Computed values

DFT (r2SCAN) predicts that VCuGaAl in Pmmm, #47 has a density of electronic states at εF of 0.29 per eV per atom.
DFT (r2SCAN) predicts that RhPtAgSn in F-43m has a Fermi-level density of states g(EF) in the presence of SOC of 0.65 per eV per atom.
r2SCAN+rVV10 gives BaPdPtSb2 in I4/mmm, #139 a density of electronic states at εF of 0.36 per eV per atom.
DFT (r2SCAN) gives Cs6NpO6 in R-3, #148 a distance between the nearest neptunium and oxygen atoms of 2.10 Å and a distance between the nearest cesium and oxygen atoms of 2.84 Å.